## Hf3ZrS2Se6 (space group #6), 2D sheet, 1L nanosheet
r2SCAN+D3(BJ) results
E_form: -1.56 eV/atom

## Al3GaTe2Se2 (space group #8)
r2SCAN+D3(BJ) results
remark: doubtful
electron band mass: 0.40 mₑ

## NbSe2 (space group P63/mmc)
GFN1-xTB (tight binding) results
electronic density of states near the Fermi level (within about 0.4 eV): 0.997 states/eV per atom

## Si4CGe3 (space group #5), neutral C interstitial, calculated in a cell of 64 atoms
DFT (PBEsol) results
theoretical energy separation between the highest filled and lowest empty states: 0.136 eV

## Na3CrO4 (space group I-42m), (100) surface, 7.5 Å film
r2SCAN+rVV10 results
electron affinity χ: 3.51 eV

## LaNiGeN(100) surface (space group #129), 7.6 Å thick layer
DFT (PBEsol) results
surface energy: 1.40 J/m2

## 1T-ZrTe2 (space group P-3m1), Pb substituting for Zr, 1 in 9
PET-OMat-S (machine-learned potential) results
remark: doubtful: it includes the strain energy of another functional's geometry
energy of substitution: 2.77 eV

## IrNi5(100) surface (space group #12), 15.0 Å thick layer
r2SCAN meta-GGA results
magnetization M: 0.82 μB per atom

## Cr2Rh5, (001) surface slab, ~10 Å thick ({11-23} of the parent hexagonal lattice)
N12 results
electronic density of states near the Fermi level (within about 0.2 eV): 1.331 states/eV per atom
spin polarization near EF: 9.46 %
maximum local spin moment: 2.157 Bohr magnetons

## Mo2SSeTe2, sheet
HSE06+SOC results
remark: doubtful
ionization potential: 5.39 eV

## Hf3ZrC4 (space group #221), neutral Hf vacancy, calculated in a cell of 32 atoms
mBEEF results
remark: doubtful: the cell's symmetry or starting geometry may have kept it from a lower structure
electronic density of states near the Fermi level (within about 0.4 eV): 0.236 states/eV per atom

## L21 Co2MnGa, Pd at the Mn position, 1 out of 8
DFT (PBEsol) results
electronic density of states near the Fermi level (within about 0.4 eV): 0.713 states/eV per atom
spin polarization near EF: 42.86 %
maximum local spin moment: 2.698 Bohr magnetons

## MnFe2ZnN (space group #123)
OFR2 results
magnetization M: 1.51 μB per atom

## Ba2ZnO3 (space group #15)
HSE06 hybrid DFT results
theoretical maximum bandgap in the neighbourhood of the Fermi energy: 4.418 eV
theoretical energy separation between the highest filled and lowest empty states: 4.418 eV

## zinc-blende mercury telluride, Sb at the Hg position, doped with 25% antimony
r2SCAN-L results
reflectivity at 589 nm: 34.50 %
refractive index at 589 nm: 2.629
Im(ñ) at 193 nm: 1.752

## Ba2RuIrGa6 (space group #225), Hg at the Ga position, 1 out of 24
r2SCAN meta-GGA results
electronic density of states near the Fermi level (within about 0.4 eV): 0.387 states/eV per atom